Calculated properties

Formula; Case; Theory; Remark; Static dielectric constant along a; Static relative permittivity along the b axis; Static dielectric constant along c
TiO2 in the rutile structure; stress-free, space group P42/mnm, the ideal rutile cell's axes a ≤ b, single domain at 0 K and fixed strain; r²SCAN+rVV10 with its own Born charges and ε∞; "this method missed its lab check; functionals disagree over twofold along one direction; undoped rutile TiO2 comes out much too soft"; 258; 258; 414
Ruddlesden-Popper form of Ba4Sn3O10; stress-free, space group I4/mmm, the ideal Ruddlesden-Popper cell's axes a ≤ b, single domain at 0 K and fixed strain; r²SCAN+rVV10 with PBEsol's Born charges and ε∞; -; 18.5; 18.5; 15.0
perovskite modification of LaAlO3; stress-free, space group Imma, pseudocubic axes a ≤ b ≤ c, single domain at 0 K and fixed strain; DFT-LDA; -; 25.0; 25.5; 25.5
perovskite modification of SrZrO3; stress-free, space group Pnma, pseudocubic axes a ≤ b ≤ c, single domain at 0 K and fixed strain; r²SCAN+rVV10 with its own Born charges and ε∞; -; 34.6; 32.5; 32.5
Ruddlesden-Popper form of Ca3Hf2O7; stress-free, space group Cmc21, the ideal Ruddlesden-Popper cell's axes a ≤ b, single domain at 0 K and fixed strain; DFT-LDA; not checked against measurements; 21.5; 21.5; 19.2
perovskite modification of SrCeO3; stress-free, space group Pnma, pseudocubic axes a ≤ b ≤ c, single domain at 0 K and fixed strain; DFT-LDA; -; 31.0; 20.8; 20.8
perovskite modification of CdTiO3; stress-free, space group Pna21, pseudocubic axes a ≤ b ≤ c, single domain at 0 K and fixed strain; DFT-LDA; "the same calculation in r2SCAN+rVV10 missed its lab check; the cell is polar, so this may be a frozen ferroelectric's response"; 176; 176; 134
perovskite modification of SrSnO3; stress-free, space group Pnma, pseudocubic axes a ≤ b ≤ c, single domain at 0 K and fixed strain; r²SCAN+rVV10 with PBEsol's Born charges and ε∞; -; 16.3; 15.9; 15.9
perovskite modification of LaErO3; stress-free, space group Pnma, pseudocubic axes a ≤ b ≤ c, single domain at 0 K and fixed strain; DFT-LDA; -; 29.0; 29.0; 46.7